First-principles data

Calculations on Mg₇PbSe₆Te₂ (Amm2, No. 38) (+1.2% strain applied along the [001] axis) with PBE+D3(BJ) yield a calculated direct gap Eg,dir of 2.179 eV.
Calculations on Al₄P₂SeTe (Fmm2, No. 42) with DFT (PBEsol) yield a heat of formation of -0.14 eV per atom.
With DFT (PBEsol), we obtain for B₂MgO₆Zr (R3̄, No. 148) a calculated energy band gap of 4.29 eV.
With DFT (PBE), we obtain for a sheet of WSSe an ionisation energy of 5.36 eV.
Calculations on an isolated sheet of Mo₂SeTe₃ (uniaxial ε = -0.5% along the shortest lattice translation) with HSE06 hybrid DFT yield a calculated energy band gap of 1.66 eV.
With MACE-MPA-0+D3(BJ) (machine-learned potential), we obtain for Ga₂N₅Sc₃ (C2/m, No. 12) a volume of 10.5 Å^3/atom.
Calculations on O₄TaV (Cmmm, No. 65) (20 GPa) with DFT (PBEsol) yield an electronic density of states near the Fermi level (within about 0.2 eV) of 0.544 states/eV per atom, a spin polarization P close to the Fermi level of 85.63 % and a maximum site-projected spin moment of 1.552 Bohr magnetons.
Calculations on CMo₃N₅Ti₃ (P3m1, No. 156) with rSCAN yield an electronic density of states near the Fermi level (within about 0.4 eV) of 0.475 states/eV per atom.